DFT results

We ran HISS on V_Ga near the Al₂O₃/(0001)-oriented GaN interface (in the GaN, 0.8 Å away from interface 1 with Al₂O₃, gallium face (0001)) (remark: one site in one model; a metastable level in HSE06; includes a wider rearrangement of the stack; the same calculation in HSE06 missed its lab check) and found that its defect transition level (-1/-2) above E_V of GaN is 2.15 eV.
When lanthanum and tantalum co-doped tetragonal-phase Hf₀.₅Zr₀.₅O₂ (P42/nmc), at 6.25% and 6.25% of cation sites, respectively (epitaxially strained to the (001) plane of the polar phase at +2% biaxial strain, in its own lowest-energy orientation, single Hf₁₄Zr₁₄La₂Ta₂O₆₄ SQS) is calculated with LDA (remark: the same calculation in r2SCAN+rVV10 missed its lab check; the tetragonal cell is distorted, and is tetragonal only on average), the relative energy (polar Pca2_1 film = 0) is -17.1 meV per formula unit.
We ran r²SCAN+rVV10 on Ti/C co-substituted wurtzite AlN (2.08% of cation sites Ti, 2.08% of anion sites C) (zero pressure, one Al₄₇TiCN₄₇ SQS) and found that its average QTAIM atomic charge of N is -2.48 e.
When a Zn atom (bonded to 4 O; 3.90 Å from the defect) at an O vacancy holding one H (charge +1; as H on metal; the missing O was bonded to 1 Ga and 3 Zn; nearest metals Ga at 1.9 Å, Zn at 2.0 Å, Zn at 2.5 Å, Zn at 2.6 Å and Zn at 3.5 Å) in amorphous Ga-Zn oxide (Ga:Zn = 1:2) is calculated with r²SCAN (remark: not checked against measurements; a learned potential made the glass; without the cell's charged background, about 0.2 eV higher per unit of positive charge; with the core hole its sign may differ), the Zn 1s XPS binding energy shift (initial-state approximation) referenced to the mean of all Zn sites in the defect-free film is 0.10 eV and the defect-induced initial-state shift in the Zn 1s binding energy of the same atom is 0.05 eV.
We ran LAK on interstitial O in a stack of amorphous HfO2 and amorphous SiO2 between TiN(001) electrodes with 1.7 more O per nm² (4.2 Å from the electrode's outer plane at interface 1 (with the amorphous HfO2), in the amorphous HfO2, 8.6×10¹³ per cm²) (remark: one site in one model; the defect moves or rebonds away from this site; includes a wider rearrangement of the stack; another form of the defect shifts it differently; only its sign was checked against measurements) and found that its change in electron barrier height, ΔΦ_B,n (positive = higher EWF) is 0.19 eV.
When a helium interstitial in Ru₂Al₃ in I4/mmm, No. 139 (p(He) = 1 bar, compound formation neglected) is calculated with PBEsol on rescaled r²SCAN geometries (remark: not checked against measurements), the log10 of the equilibrium concentration of dissolved He in atoms per host atom at 100 °C is -62.3, the log10 of the equilibrium concentration of dissolved He in atoms per host atom at 400 °C is -37.5 and the log10 of the equilibrium concentration of dissolved He in atoms per host atom at 800 °C is -26.0.
We ran r²SCAN+rVV10 on the ligand transfer F* + AlCl(CH3)2 → CH3* + AlFCl(CH3), which hands CH3 to a top Ga atom (originally bonded to 3 F and 2 O; already with 1 CH3 in place of as many F) on fluorine-passivated β-Ga₂O₃(010) with 11.6 fluorine atoms per nm² (periodic surface cell, 1.37 nm² in area) (remark: not checked against measurements; the surface is metastable, as it has a lower form) and found that its ΔE of the deepest bound state found vs. the separated reactants is -3.52 eV.
When one impact of a neutral 5 eV F atom on a-SiO₂ (free OH areal density 1.4 nm⁻²) (0° off-normal, 0 K slab, initial line of flight 0.34 Å from O (z = 0.6 Å) and 1.46 Å from Si (z = 1.2 Å), depth z positive into the slab from the outermost host atom) is calculated with r²SCAN molecular dynamics (remark: one trajectory, not a mean; a learned potential made the glass), the depth of the incident particle at 1.3 fs is -2.21 Å, the depth of the incident particle at 10 fs is -1.58 Å, the depth of the incident particle at 18.7 fs is -0.96 Å, the depth of the incident particle at 24.5 fs is -0.65 Å, the depth of the incident particle at 41.7 fs is -0.46 Å and the depth of the incident particle at 59.7 fs is -0.08 Å.
When tin incorporated on the hafnium sublattice in hafnium silicate in I4₁/amd, No. 141 (net spin moment: 1 μB for charge -1, 0 μB for charge -2) is calculated with r²SCAN (remark: one charge is never the lowest (negative U); this method missed its lab check), the double acceptor level (-2/-1) above E_v is 4.34 eV and the double acceptor level (-2/-1) below E_c is 1.65 eV.
When a defect pair of lanthanum incorporated on the hafnium sublattice and a hydrogen interstitial in ferroelectric orthorhombic hafnia (charge +1, spin 1/2, about C1 symmetry, nucleus: Hf with 7 O at 2.02 to 2.29 Å, 2.09 Å from the atom with the most spin) is calculated with r²SCAN on HSE06 geometries (remark: a lower, rearranged state exists; the electron may be partly the host's own; the isotropic part lacks core polarization), the isotropic component of the ¹⁷⁷Hf hyperfine tensor is -21.6 MHz and the ¹⁷⁷Hf dipolar HFC A_dip (A∥ = A_iso + 2A_dip) is -0.90 MHz.
We ran r²SCAN on a defect pair of aluminum at a substitutional site and gallium at a substitutional site in silicon (net spin moment: 0 μB for charge 0, 1 μB for charge -1) (remark: such barriers missed their lab check, and real ones can be far lower) and found that its E_b,n (classical, CC diagram, q = 0 before capture) is 0.13 eV, its Marcus electron-capture barrier, q = 0 is 0.29 eV and its Marcus-theory energy barrier to hole capture, initial charge -1 is 0.02 eV.
When Na-substituted SrZrO₃ perovskite (2 Na replacing Sr, 1 O vacancy, 8-f.u. cell) (lowest-energy configuration found, zero stress, space group Pm, pseudocubic axes a ≤ b ≤ c, single-domain response at 0 K and constant strain) is calculated with PBEsol (remark: the same calculation in r2SCAN+rVV10 missed its lab check; the cell is polar, so this may be a frozen ferroelectric's response), the lowest principal static k-value is 29.7, the second-largest eigenvalue of the total (electronic + ionic) dielectric tensor is 37.7 and the static dielectric constant ε_s (largest principal component) is 38.3.
We ran r²SCAN on the Zr-doped (112̄3)[11̄00] symmetric tilt GB in hcp Ru (Ru substitutional site, 1.2 Å off the boundary plane, 1 solute/0.83 nm²) (remark: this method missed its lab check) and found that its energy of the segregated solute minus that of the solute on a substitutional site in bulk Ru is -0.71 eV.
When an O atom (bonded to 3 Zn; 1.52 Å from the defect) at interstitial H (charge +1; as a hydroxyl; nearest metals Zn at 2.3 Å, Zn at 2.4 Å, Zn at 2.6 Å, Zn at 2.6 Å and Zn at 2.6 Å) in In-Zn-O in the amorphous phase (In:Zn at. ratio 1:2) is calculated with r²SCAN (remark: not checked against measurements; a learned potential made the glass; without the cell's charged background, about 0.2 eV higher per unit of positive charge; with the core hole its sign may differ), the O 1s XPS binding energy shift (initial-state approximation) referenced to the mean of all O sites in the defect-free film is 0.26 eV and the defect-induced initial-state shift in the O 1s binding energy of the same atom is 0.65 eV.
When an O atom (bonded to 1 In and 2 Ga at 1.80 to 2.20 Å) in amorphous In-Ga-Zn oxide (In:Ga:Zn = 2:1:1) (defect-free, quenched sample 8) is calculated with r²SCAN with semicore states (remark: such values missed their lab check; a learned potential made the glass; the sign means little, as η is near 1), the ¹⁷O quadrupole coupling constant (C_Q) is 4.78 MHz.
When the reaction GeH4(g) → GeH3* + H* (dissociative adsorption; GeH3 goes to the In atom and H to the As atom) at two bonded surface atoms (bare In and bare As) on clean (110)-oriented InAs surface (slab model with a 1.57 nm² lateral cell) is calculated with r²SCAN+rVV10, the Ge-In internuclear distance across the new bond in the optimized product structure is 2.61 Å and the H-As internuclear distance across the new bond in the optimized product structure is 1.53 Å.
We ran harmonic transition-state theory on optB88-vdW//rev-vdW-DF2 on AlCl₂* → AlCl* + Cl* on the Al-terminated NiAl(100) surface (remark: the same calculation in rev-vdW-DF2 missed its lab check on barriers) and found that its log10(k_f/s⁻¹) at 200 °C is 11.7, its log10(k_f/s⁻¹) at 300 °C is 11.9, its log10(k_f/s⁻¹) at 400 °C is 12.1 and its log10(k_rev/s⁻¹) at 300 °C, per site at unit coverages is 6.9.
We ran ωB97X-D3(BJ) on gaseous Cr(CO)4(PF3)⁺ (doublet, cation of: tetracarbonyl(trifluorophosphine)chromium) (remark: a ground state's spin is unsure) and found that its maximum bond angle θ(C-Cr-P) is 178 °.
We ran r²SCAN on Te-substituted GaSb (F-43m, Sb-site dopant fraction 6.25%, dopant concentration 1.1×10²¹ cm⁻³) (periodically arranged neutral dopants, cell fixed to the undoped r2SCAN+rVV10 one) (remark: the same calculation in HSE06 missed its lab check) and found that its optical effective mass change with SOC relative to the value without SOC (undoped host, rigid bands, equal electron count) is 2 %.
We ran TASK on a vacant Ge site near the boundary between GeO₂ and a Ge(001) substrate (0.1 Å from interface 2 in a-GeO₂, coordinated by 1 Ge and 3 O) (remark: one site in one model; the defect moves or rebonds away from this site; includes a wider rearrangement of the stack; the carrier is trapped on other atoms nearby; not converged with the cell's size; the same calculation in HSE06 missed its lab check) and found that its disproportionation energy U_eff for 2 D^q → D^(q+1) + D^(q−1), q = 0 is 3.70 eV.
When the reaction SiH3N(CH3)2* → N(CH3)2* + SiH3* on Si-terminated MnP-type RhSi(011) (axes b < a < c) precovered with 7.6 Cl per nm² (slab area 1.58 × 10⁻¹⁴ cm² per cell) is calculated with RPBE//rev-vdW-DF2, the transition-state energy relative to that on the clean surface, both referenced to the gas phase is 1.70 eV.
We ran HSE06 on (Sc, P) co-doped monoclinic HfO₂ (P21/c) with 3.12% Sc and 3.12% P on the cation sites (zero pressure, one Hf₃₀ScPO₆₄ SQS) (remark: not checked against measurements) and found that its pseudocubic lattice parameter, shortest axis is 5.132 Å, its intermediate pseudocubic lattice constant is 5.160 Å and its longest pseudocubic lattice parameter is 5.339 Å.
We ran PW6B95-D3(BJ)//ωB97X-D3(BJ) on the gas-phase protolysis BCl3 + CH3C(O)OH → BCl2OC(CH3)(O) + HCl (remark: the same calculation in ωB97M-V missed its lab check on activation energies) and found that its ΔH‡(298 K) relative to separated reactants on the singlet surface is -15.3 kJ mol⁻¹.
We ran ωB97M-V/SMD//B3LYP-D4 on silicon–oxygen bond rupture by HF together with a second HF in water for the Si(CH₃)(OH)₂–OSi(OH)₃ cluster representing a low-k organosilicate (explicit solvation by 3 extra waters, 1 molar etchant in preassociated form, associative channel) (remark: this method missed its lab check) and found that its electronic energy of the reactant complex relative to the isolated reactants is -58.8 kJ mol⁻¹, its relative electronic energy of TS1 (Si–F bond forming, separated reactants = 0) is -6.2 kJ mol⁻¹, its electronic energy of the intermediate (IM, adduct) relative to the separated-reactant asymptote is -21.2 kJ mol⁻¹, its E_elec of transition state TS2 (Si–O cleavage with 2-fold H transfer) relative to the sum of the isolated reactant energies is -20.4 kJ mol⁻¹ and its ΔE_elec of the product complex vs. separated reactants is -67.2 kJ mol⁻¹.